{"formula": "tetragonal Ga3RhCa", "sg": "#107", "xc": "PET-OMAD-S (machine-learned potential)", "VRH shear modulus G [GPa]": 22.63, "aggregate Young's modulus Y (VRH) [GPa]": 61.45, "second-order elastic constant C11 [GPa]": 90.34, "second-order elastic constant C12 [GPa]": 49.01, "second-order elastic constant C13 [GPa]": 66.98, "second-order elastic constant C33 [GPa]": 123.1}
{"formula": "monoclinic YLaLiNaTe4", "sg": "#10", "xc": "PET-MAD-S 1.6 (machine-learned potential)", "VRH shear modulus G [GPa]": 17.11, "aggregate Young's modulus Y (VRH) [GPa]": 43.20, "maximum phonon frequency at Γ (simulation cell) [cm⁻¹]": 189.8, "ν_H": 0.263, "longitudinal acoustic velocity (polycrystalline average) [km/s]": 3.239, "polycrystalline shear wave velocity [km/s]": 1.838}
{"formula": "orthorhombic InHg2CsSe4", "sg": "#23", "xc": "DFT-PBEsol", "VRH shear modulus G [GPa]": 8.28, "aggregate Young's modulus Y (VRH) [GPa]": 21.07, "ν_H": 0.273, "longitudinal acoustic velocity (polycrystalline average) [km/s]": 2.088, "polycrystalline shear wave velocity [km/s]": 1.166}
{"formula": "orthorhombic AgSbS", "sg": "#62", "xc": "PET-OMat-S (machine-learned potential)", "VRH shear modulus G [GPa]": 10.99, "aggregate Young's modulus Y (VRH) [GPa]": 30.15, "ν_H": 0.372, "longitudinal acoustic velocity (polycrystalline average) [km/s]": 3.205, "polycrystalline shear wave velocity [km/s]": 1.446, "θ_D^el [K]": 160.7}
{"formula": "monoclinic Nb2InLuO8", "sg": "#8", "xc": "SevenNet-l3i5 (machine-learned potential)", "VRH shear modulus G [GPa]": 39.61, "aggregate Young's modulus Y (VRH) [GPa]": 108.7, "ν_H": 0.372, "longitudinal acoustic velocity (polycrystalline average) [km/s]": 5.909, "polycrystalline shear wave velocity [km/s]": 2.670, "θ_D^el [K]": 363.2}
{"formula": "monoclinic CaOF", "sg": "#12", "xc": "SevenNet-0 (machine-learned potential)", "VRH shear modulus G [GPa]": 34.76, "aggregate Young's modulus Y (VRH) [GPa]": 89.06, "ν_H": 0.281, "longitudinal acoustic velocity (polycrystalline average) [km/s]": 6.076, "polycrystalline shear wave velocity [km/s]": 3.354, "θ_D^el [K]": 467.9}
{"formula": "rhombohedral AlGaIn3As5", "sg": "#160", "xc": "PET-MAD-S 1.6 (machine-learned potential)", "VRH shear modulus G [GPa]": 29.88, "aggregate Young's modulus Y (VRH) [GPa]": 76.81, "second-order elastic constant C11 [GPa]": 103.7, "second-order elastic constant C12 [GPa]": 40.06, "second-order elastic constant C13 [GPa]": 32.91, "second-order elastic constant C33 [GPa]": 117.7}
{"formula": "triclinic As4S7", "sg": "#2", "xc": "rVV10", "VRH shear modulus G [GPa]": 11.39, "aggregate Young's modulus Y (VRH) [GPa]": 29.02, "ν_H": 0.274}
{"formula": "monoclinic AgCaO2", "sg": "#12", "xc": "DFT-PBEsol", "VRH shear modulus G [GPa]": 45.33, "aggregate Young's modulus Y (VRH) [GPa]": 118.8, "maximum phonon frequency at Γ (simulation cell) [cm⁻¹]": 476.3, "ν_H": 0.310, "longitudinal acoustic velocity (polycrystalline average) [km/s]": 5.381, "polycrystalline shear wave velocity [km/s]": 2.823}
{"formula": "trigonal AlGa2PAs2", "sg": "#156", "xc": "GFN1-xTB (tight binding)", "VRH shear modulus G [GPa]": 31.41, "aggregate Young's modulus Y (VRH) [GPa]": 80.19, "second-order elastic constant C11 [GPa]": 110.2, "second-order elastic constant C12 [GPa]": 41.67, "second-order elastic constant C13 [GPa]": 32.54, "second-order elastic constant C33 [GPa]": 104.8}
{"formula": "half-Heusler BiIrHf", "sg": "#216", "xc": "N12", "VRH shear modulus G [GPa]": 64.53, "aggregate Young's modulus Y (VRH) [GPa]": 169.0, "second-order elastic constant C11 [GPa]": 238.0, "second-order elastic constant C12 [GPa]": 103.1, "second-order elastic constant C44 [GPa]": 62.65, "ν_H": 0.310}
{"formula": "ScZr3", "sg": "Pmm2", "xc": "MACE-MPA-0 (machine-learned potential)", "VRH shear modulus G [GPa]": 40.79, "aggregate Young's modulus Y (VRH) [GPa]": 104.7, "ν_H": 0.283, "longitudinal acoustic velocity (polycrystalline average) [km/s]": 4.868, "polycrystalline shear wave velocity [km/s]": 2.678, "θ_D^el [K]": 311.3}
{"formula": "Sc3GaO", "sg": "Pm-3m", "xc": "MACE-MPA-0 (machine-learned potential)", "VRH shear modulus G [GPa]": 64.15, "aggregate Young's modulus Y (VRH) [GPa]": 160.0, "second-order elastic constant C11 [GPa]": 183.9, "second-order elastic constant C12 [GPa]": 66.04, "second-order elastic constant C44 [GPa]": 67.90, "ν_H": 0.247}
{"formula": "hexagonal GaTi4N2S", "sg": "#187", "xc": "MACE-MPA-0 (machine-learned potential)", "VRH shear modulus G [GPa]": 108.8, "aggregate Young's modulus Y (VRH) [GPa]": 268.6, "second-order elastic constant C11 [GPa]": 303.3, "second-order elastic constant C12 [GPa]": 85.23, "second-order elastic constant C13 [GPa]": 110.9, "second-order elastic constant C33 [GPa]": 301.0}
{"formula": "Be8Se7O", "sg": "P3m1", "xc": "PET-OMAD-S (machine-learned potential)", "VRH shear modulus G [GPa]": 58.47, "aggregate Young's modulus Y (VRH) [GPa]": 143.0, "maximum phonon frequency at Γ (simulation cell) [cm⁻¹]": 616.3, "BeO–BeSe mixing energy (P63mc endmembers as reference) [meV/atom]": 127.2, "ν_H": 0.223, "longitudinal acoustic velocity (polycrystalline average) [km/s]": 6.162}
{"formula": "trigonal Al2CaC2", "sg": "#164", "xc": "PET-OMat-S+D3(BJ) (machine-learned potential)", "VRH shear modulus G [GPa]": 111.7, "aggregate Young's modulus Y (VRH) [GPa]": 260.1, "second-order elastic constant C11 [GPa]": 296.8, "second-order elastic constant C12 [GPa]": 65.25, "second-order elastic constant C13 [GPa]": 48.88, "second-order elastic constant C33 [GPa]": 249.8}